First-principles data

Q: What does r2SCAN meta-GGA give for Y on Sn's site next to Y on Sn's site in alpha-SnO (P4/nmm) (charge +2)?
A: The Bader partial charge q on one oxygen atom lying 0.9 Å from the defect center is -1.41 e, the Bader partial charge q on one tin atom lying 1.7 Å from the defect center is 1.32 e, the Bader partial charge q on one oxygen atom lying 2.1 Å from the defect center is -1.33 e, the Bader partial charge q on one oxygen atom lying 3.0 Å from the defect center is -1.31 e, the Bader partial charge q on one oxygen atom lying 3.1 Å from the defect center is -1.34 e and the Bader partial charge q on one oxygen atom lying 3.3 Å from the defect center is -1.34 e.

Q: What does HSE06 hybrid DFT give for interstitial H in amorphous In-Ga-Zn oxide (In:Ga:Zn = 1:1:4) (mean over 3 sites with 1 In + 2 Zn around the hydroxyl's O) (remark: a learned potential made the glass; not checked against measurements)?
A: The minimum single-hop proton migration barrier to another O, q = +1 is 0.59 eV.